Simulation summary

| compound | symmetry | system | method | RPBE energy relative to the lower-energy structure reported for its trial [meV/atom] |
|---|---|---|---|---|
| CaB2O4 | Pbcn, orthorhombic | compare: structure | RPBE against the same structure relaxed again | -9 |